ZrO2:Ce (Pca2₁, Ce on 12.5% of cation sites), (001) film, +2% biaxial strain, one Zr28Ce4O64 SQS
functional: r2SCAN
remark: not checked against measurements
average clamped static dielectric constant: 32.0
out-of-plane static relative permittivity of the film, strain-clamped: 35.2
one third of the trace of the optical dielectric tensor: 5.28
static dielectric constant for E ∥ a (long axis), clamped cell: 24.6
ε22^S (static): 36.1
static dielectric tensor component ε33 at fixed strain, with 3 along the polar axis c: 35.2

tetragonal P42/nmc phase of ZrO2 with 3.12% of the O sublattice left vacant without charge compensation, epitaxially constrained to the polar phase's +2% biaxially strained (001) plane, in its own most stable orientation, Zr32O62 cell
functional: r²SCAN+rVV10
remark: this method missed its lab check; the cell is held, and may deform if free; the atoms moved further after the cell was relaxed, which leaves some stress
average clamped static dielectric constant: 77.7
static permittivity normal to the film at fixed strain, with its fourfold axis in the film's plane: 93.0
lowest principal clamped static permittivity ε^S: 17.7
ε2^S (static, ε1^S ≤ ε2^S ≤ ε3^S, principal values): 70.0
highest principal static relative permittivity at constant strain: 145.5

polar orthorhombic (Pca21) HfO2 with Ce on 6.25% of the cation sites, (001) film at -3% biaxial strain, one quasi-random Hf30Ce2O64 cell
functional: PBEsol
remark: not checked against measurements
average clamped static dielectric constant: 21.5
out-of-plane static relative permittivity of the film, strain-clamped: 23.0
one third of the trace of the optical dielectric tensor: 5.34
static dielectric constant for E ∥ a (long axis), clamped cell: 19.0
ε22^S (static): 22.6
static dielectric tensor component ε33 at fixed strain, with 3 along the polar axis c: 23.0

perovskite-type SrSnO3, (111) film at 0% biaxial strain, space group Pnma, pseudocubic axes a ≤ b ≤ c, single domain at 0 K and fixed strain
functional: r²SCAN+rVV10 with PBEsol's Born charges and ε∞
remark: not checked against measurements
mean static relative permittivity: 16.0
total (electronic + ionic) out-of-plane dielectric constant: 16.8
static k-value in the a direction: 16.3
static permittivity in the b direction: 15.9
static dielectric constant along c: 15.9